ZrNiTeO6 (space group No. 163) / r2SCAN+U / √⟨u_c²⟩ of Ni at 298 K: 0.081 angstrom / Ni RMS displacement ⊥ c at 298 K: 0.082 angstrom / √⟨u_c²⟩ of Zr at 298 K: 0.124 angstrom / Zr RMS displacement ⊥ c at 298 K: 0.064 angstrom / √⟨u_c²⟩ of Te at 298 K: 0.066 angstrom / Te RMS displacement ⊥ c at 298 K: 0.058 angstrom
SrP7 (space group No. 14) / r²SCAN / highest polar LO phonon frequency: 478 cm-1
chalcopyrite AlGaAs2 / r²SCAN / energy above hull (E_hull): 4 meV/atom / cohesive energy: 3.58 eV atom⁻¹ / density ρ: 4.48 g/cm³
Ca5Si2N6 (space group C2/m) / r²SCAN / average second-order on-site IFC of Ca atoms: 132 N/m / average second-order on-site IFC of Si atoms: 514 N/m / average second-order on-site IFC of N atoms: 239 N/m
CoAs2O6 (space group No. 162) / r2SCAN+U / Co RMS displacement per axis at 0 K: 0.041 angstrom / As RMS displacement per axis at 0 K: 0.032 angstrom / O RMS displacement per axis at 0 K: 0.049 angstrom
SiNF (space group Pmn21), at 600 K / r2SCAN+rVV10 / median speed of heat-carrying phonons along the lowest-κ direction: 2.2 km/s / κ-weighted median phonon lifetime for transport along the least conductive direction: 6.1 ps
KCuThS3 (space group Cmcm), electrons / HSE06 + SOC / Seebeck coefficient α for a doping density of 1e+18/cm³ at 600 K: -580 uV/K / Seebeck coefficient α for a doping density of 1e+19/cm³ at 600 K: -383 uV/K / Seebeck coefficient α for a doping density of 1e+20/cm³ at 600 K: -194 uV/K / Seebeck coefficient α for a doping density of 1e+21/cm³ at 600 K: -65 uV/K
chalcopyrite ZnSiP2 (space group No. 122), hole transport / HSE06 + SOC / maximum PF/τ at 300 K with a Seebeck coefficient of at least 100 μV/K in magnitude: 16 ×10¹⁰ W/(m K² s)